| formula | system | method | remark | result |
|---|---|---|---|---|
| substitutional Cl at the Σ5(210)[001] symmetric tilt grain boundary in fcc Cu | 1 Cl atom per 0.14 nm² of GB, loaded normal to the GB at 0 K, lateral dimensions fixed, 30-site bicrystal, minimum width 3.6 Å, GB spacing 12 Å, strain relative to the clean bicrystal length, tension positive | RPBE | not fully relaxed | normal stress σ at a strain of 33.75% 6.8 GPa; normal stress σ at a strain of 34.5% 6.8 GPa; normal stress σ at a strain of 36% 7.6 GPa |
| [12̄10] symmetric tilt grain boundary with (101̄1) boundary plane in hcp Ru | 0 K tensile test normal to the GB at fixed cross section, bicrystal model with 28 sites, 2.7 Å smallest width and 14 Å GB spacing, plane waves up to 450 eV, elongation relative to the clean bicrystal, tension positive | RPBE | not fully relaxed | normal stress σ at a strain of 14.25% 24.7 GPa; normal stress σ at a strain of 15% 22.2 GPa |